LiV5O7F in R3m, no. 160 was studied in r2SCAN+U, where its ΔH_f equals -2.5 eV atom⁻¹.
Within r2SCAN+U, rutile-type nickel(II) fluoride is found to have a ΔH_f of -2.3 eV atom⁻¹. As measured, it has a formation enthalpy of -667 kJ/mol (298 K).